Calculated properties

crystal	space group	method	length of lattice vector a [Å]	length of lattice vector c [Å]
tetragonal Au1 Co2 Te4	#141	DFT-r2SCAN	7.720	10.91